First-principles data

We ran optB88-vdW on Al5GaN6 [No. 157] and found that its calculated band gap Eg is 3.82 eV. When PbPt5Sb [No. 123] is calculated with r²SCAN, the electronic density of states near the Fermi level (within about 0.2 eV) is 0.618 states/eV per atom. We ran SevenNet-l3i5 (machine-learned potential) on VHfCN [P4/mmm] and found that its Hill-averaged shear modulus GH is 154.9 GPa, its polycrystalline Young's modulus (Hill) is 396.8 GPa, its c11 is 525.4 GPa, its c12 is 246.2 GPa, its c13 is 130.6 GPa and its c33 is 646.2 GPa. We ran SevenNet-0 (machine-learned potential) on cadmium metastannate [No. 62] and found that its E_f is -1.45 eV per atom. When GeO4Te [No. 65] is calculated with LDA, the orientationally averaged effective hole mass (harmonic average) is 0.560 m₀. When NiFe [P4/nmm] (started as Cmme) is calculated with PBE, the E_f is -0.02 eV per atom. When GeMgO6Y2 [No. 123] is calculated with MACE-MPA-0 (machine-learned potential), the volume per atom is 11.1 Å^3/atom. When CSi3 [P-4m2] is calculated with LDA, the volume per atom is 14.4 Å^3/atom.